Computed values

## FePd (iron palladium) (space group R-3m), (10-10) face, 6.3 Å thick layer
MACE-MPA-0 (machine-learned potential) results
surface energy γ: 1.6 J m⁻²

## L12 Pd3Sn(111) (space group Pm-3m), 13.8 Å thick layer
DFT (LDA) results
remark: doubtful: it includes the strain energy of another functional's geometry
surface energy γ: 1.6 J m⁻²

## cubic zinc monoselenide(110), 17.9 Å thick layer
PET-OMAD-S (machine-learned potential) results
surface energy γ: 0.4 J m⁻²
experiment: surface energy 0.6 J/m² ((110) face, fracture energy, fracture experiments)

## ordered PdSi0.5Ge0.5(010) (space group Pmc21), 18.5 Å thick layer
DFT (LDA) results
remark: doubtful: it includes the strain energy of another functional's geometry
surface energy γ: 2.0 J m⁻²

## Cs2NF(100) (space group Imm2), 7.4 Å thick layer
DFT-PBE results
remark: doubtful: it includes the strain energy of another functional's geometry
surface energy γ: 0.0 J m⁻²

## HfZr2N3(10-10) (space group P-3m1), 11.1 Å thick layer
DFT-PBEsol results
surface energy γ: 2.8 J m⁻²

## ordered Hg0.5Cd0.5(11-20) (space group R-3m), 3.5 Å thick layer
SevenNet-0 (machine-learned potential) results
surface energy γ: 0.2 J m⁻²

## SrAlGe (space group P-6m2), (11-20) surface, 8.6 Å film
DFT-r2SCAN results
surface energy γ: 0.9 J m⁻²

## Sn (elemental tin) (space group Imma), (100) face, 14.4 Å thick layer
PET-MAD-S 1.6 (machine-learned potential) results
surface energy γ: 0.4 J m⁻²
experiment: Sn (I41/amd): mean surface energy 0.68 J/m² (polycrystal)

## PdNiGe2(010) (space group P21/m), 3.5 Å thick layer
DFT-PBE results
remark: doubtful: it includes the strain energy of another functional's geometry
surface energy γ: 1.1 J m⁻²

## chalcopyrite magnesium silicon arsenide(110), 6.3 Å thick layer
revPBE+D3(BJ) results
remark: doubtful: it includes the strain energy of another functional's geometry
surface energy γ: 1.0 J m⁻²

## TiNbSi4(010) (space group Amm2), 7.0 Å thick layer
PBE+D2 results
remark: doubtful: it includes the strain energy of another functional's geometry
surface energy γ: 2.2 J m⁻²